Simulation summary

crystal & case & method & remark & result \\
\hline
layered hexagonal (held flat) Al0.67Sc0.33N with La on 12.5% of the cation sites & stress-free, one quasi-random Al26Sc16La6N48 cell & r²SCAN+rVV10 & not checked against measurements & energy relative to the wurtzite phase 131.8 meV per formula unit \\
organosilicate glass (SiCOH) with 25% of its bridges as Si-CH$_2$-Si (Si$_{32}$C$_{16}$O$_{48}$H$_{32}$ model) & reaction Si-C + H2O → Si-OH + H-C of one molecule with one Si-C bond, at a typical Si–C linkage of 1.86 Å, target Si bonded to 3 O and 1 C, leaving C to 2 H and 2 Si, with Si–C–X angles of 106°, 109° and 117° & PBE0-D3(BJ) on r²SCAN+rVV10 geometries & the same calculation in r2SCAN+rVV10 missed its lab check on reaction energies; the glass is a bond-switching model & reaction energy (from the free gas and the empty glass, negative if favourable) -0.21 eV \\
molybdenum (Mo) & substitutional Mg dopant next to a lattice vacancy (Mg$_\text{Mo}$–V$_\text{Mo}$), lowest-energy structure on the migration pathway & RPBE & a rival form or path lies close; the same calculation in PBEsol missed its lab check & lowest principal value of the elastic dipole (positive if it expands the crystal) -8.6 eV; middle principal value of the elastic dipole (positive if it expands the crystal) -4.7 eV; highest principal value of the elastic dipole (positive if it expands the crystal) -4.7 eV \\
amorphous 1:1:2 indium-gallium-zinc oxide & Ga atom (neighbours O at 1.87, 1.87 and 1.87 Å; nearest metal Ga at 2.90 Å; 1.61 Å from the defect) with the most spin in its sphere at an O vacancy (charge +1; the missing O was bonded to 2 Ga and 1 Zn; nearest metals Ga at 1.6 Å, Ga at 2.0 Å, Zn at 2.3 Å, Zn at 3.5 Å and Ga at 3.6 Å) & HSE06 on r²SCAN geometries & not checked against measurements; a learned potential made the glass; this method's Ga and In couplings were 30 to 70% too small in two measured radicals; the isotropic part lacks core polarization; this form is never the stable one in HSE06 & isotropic ⁶⁹Ga hyperfine coupling 1829 MHz; principal ⁶⁹Ga hyperfine value (smallest in size) 1755 MHz; principal ⁶⁹Ga hyperfine value (middle in size) 1757 MHz; principal ⁶⁹Ga hyperfine value (largest in size) 1976 MHz \\